ordered GaAs$_{0.5}$Sb$_{0.5}$ (Pmm2), (001) biaxial strain, ε = -2%
functional: PBE
E$_{strain}$: 6.371 meV per atom
⟨σ$_∥$⟩ (tension positive): -1.905 GPa

TiHfPb$_2$O$_6$ (Fm$\bar{3}$m), (001) biaxial strain, ε = -1%
functional: LDA
orientationally averaged effective hole mass (harmonic average): 0.411 m₀
E$_{strain}$: 3.537 meV per atom
⟨σ$_∥$⟩ (tension positive): -4.219 GPa

CrTaS4 (Cmmm), -0.75% uniaxial strain along [010]
functional: PBE
calculated electronic band gap: 0.00 eV

TaNb$_2$VO$_8$ (P2/m), uniaxially strained by +2% along [100], zero transverse strain
functional: BLYP
remark: doubtful
electronic density of states near the Fermi level (within about 0.4 eV): 0.428 states/eV per atom
spin polarization around the Fermi energy: 33.11 %
largest on-site spin moment: 1.895 Bohr magnetons